SevenNet-l3i5 (machine-learned potential) run on Ti5Zn2Ga5 (C2/m, #12) finished: energy of formation = -0.38 eV per atom
hybrid DFT (HSE06) run on B4P2AsSb (Cm, #8), S(As) defect, substitution level 1/4 (remark: doubtful: it includes the strain energy of another functional's geometry) finished: substitution energy = 1.61 eV
EV93 run on LaZrSbO6 (P312, #149) finished: mean electronic relative permittivity = 3.985, long-wavelength refractive index (mean over directions) = 1.996, birefringence (extraordinary less ordinary index) = -0.134
DFT (PBEsol) run on Y3CTe(110) surface (Cmcm, #63), 14.6 Å thick film finished: density of states within about 0.2 eV of the Fermi level = 0.855 states/eV per atom
hybrid DFT (HSE06) run on BaTa2Se2S4 (Cm, #8) finished: mean distance from S to its nearest neighbour = 2.364 Å, mean distance from Se to its nearest neighbour = 2.400 Å
rev-vdW-DF2 run on ScRu2P2 (I4/mmm, #139) finished: density of states within about 0.4 eV of the Fermi level = 0.390 states/eV per atom
optPBE-vdW run on Fr2NaFeCl6 (Fm-3m, #225) (remark: doubtful) finished: hole mass (harmonic mean over directions) = 2.143 m_e
hybrid DFT (HSE06) run on CsRbNa2Zn2S4 (C2) finished: mean distance from Cs to its 6 nearest neighbours = 3.526 Å, mean distance from Rb to its 6 nearest neighbours = 3.497 Å
hybrid DFT (HSE06) run on NbAgGa2 (P4/mmm, #123), Ge(Ga) defect, substitution level 1/16 finished: density of states within about 0.4 eV of the Fermi level = 0.223 states/eV per atom
MACE-MPA-0 (machine-learned potential) run on Na2Cu2ZrS4 (C2/m, #12) finished: energy of formation = -1.04 eV per atom
DFT (r2SCAN) run on zinc orthosilicate phase II, Pt(Si) defect, substitution level 1/4 (remark: doubtful) finished: substitution energy = 10.98 eV
PET-MAD-S 1.6 (machine-learned potential) run on RbSnCl2I (P21/m, #11) finished: volume = 36.9 Å³ per atom
hybrid DFT (HSE06) run on MgSc5Se6 (C2/m, #12) finished: density of states within about 0.4 eV of the Fermi level = 0.428 states/eV per atom
DFT-LDA run on Cd2ZnSe3, (110) slab, thickness ≈ 8 Å, indexed as {21-30} in the underlying hexagonal cell, S substituted for the outermost Se finished: electron affinity = 4.47 eV
SevenNet-0 (machine-learned potential) run on TlFeBr3 (Pnma), (010) surface, 7.6 Å film finished: surface energy = -0.10 J/m²
rev-vdW-DF2 run on W7Ag (Cmmm, #65) finished: density of states within about 0.2 eV of the Fermi level = 0.494 states/eV per atom